According to DFT-HSE06, Mo4CrNb3 (P4/mmm) (lattice fixed to that of Nb3TiMo4) (remark: without LO-TO splitting) has a highest zone-center phonon of 319 cm-1. According to vdW-DF3-opt2, Mo3S3Se2Te (P3m1) has a volume of 19.7 Å³/atom. According to r2SCANh, Rb2SeCl4IBr (I4mm) (+1.2% biaxial strain in the (110) plane) has a computed smallest direct gap of 2.888 eV. At the DD-RSH-CAM+SOC level, Zn2Ge2P2SbAs (P1) shows a computed smallest direct gap of 1.103 eV.